Calculated properties

ZB GaAs by HSE06@PBE -> calculated bandgap 1.13 eV [measured: band gap 1.42 eV (300 K, bulk)]